Computed values

We ran DFT-r2SCAN on triclinic K₃Na₂AlGe₂S₈ [P1] and found that its density is 2.29 g/cm³, its energy above competing phases is 47 meV/atom and its cohesive energy is 3.61 eV/atom.
When hexagonal yttrium scandium hydride (YScH) [P6₃/mmc] is calculated with DFT-r2SCAN, the density is 3.69 g/cm³, the energy above competing phases is 71 meV/atom, the cohesive energy is 3.82 eV/atom and the states at Fermi level is 0.72 per eV per atom.
We ran DFT-r2SCAN on Lu2CrTh3O12 [Cm] and found that its density is 8.55 g/cm³, its energy above competing phases is 118 meV/atom and its cohesive energy is 7.02 eV/atom.
When trigonal Mg₄Ti₂O₃N₃ [P-3m1] is calculated with DFT-r2SCAN, the density is 4.14 g/cm³, the energy above competing phases is 4 meV/atom, the cohesive energy is 5.60 eV/atom and the states at Fermi level is 0.12 per eV per atom.
We ran DFT-r2SCAN on orthorhombic palladium platinum beryllium boride (PdPtBe₄B₄) [Pmmm] and found that its density is 7.24 g/cm³, its energy above competing phases is 210 meV/atom, its cohesive energy is 5.12 eV/atom and its states at Fermi level is 0.14 per eV per atom.
We ran DFT-r2SCAN on rhombohedral ScTi₂B₂N₂ [R-3m] and found that its density is 4.73 g/cm³, its energy above competing phases is 40 meV/atom, its cohesive energy is 6.67 eV/atom and its states at Fermi level is 0.19 per eV per atom.
We ran r²SCAN+U on rhombohedral nickel gold oxide (Ni₃Au₆O₁₄) [R-3] (non-spin-polarized) and found that its density is 7.14 g/cm³.
We ran DFT-r2SCAN on half-Heusler MgPtSb and found that its density is 9.09 g/cm³, its energy above competing phases is -101 meV/atom, its cohesive energy is 4.10 eV/atom and its states at Fermi level is 0.40 per eV per atom.
We ran DFT-r2SCAN on rhombohedral LiAl₃ intermetallic [R-3m] and found that its density is 2.25 g/cm³, its energy above competing phases is 78 meV/atom, its cohesive energy is 3.11 eV/atom and its states at Fermi level is 0.36 per eV per atom.
When beta-MnTe₂O₅ is calculated with r²SCAN+U, the density is 5.21 g/cm³ and the energy above competing phases is 13 meV/atom.
When tetragonal Ca₆MgZrIr intermetallic [P4/nmm] is calculated with DFT-r2SCAN, the density is 2.87 g/cm³ and the cohesive energy is 3.20 eV/atom.
When LaCeAl2O6 [R32] is calculated with DFT-r2SCAN, the density is 6.58 g/cm³ and the cohesive energy is 6.80 eV/atom.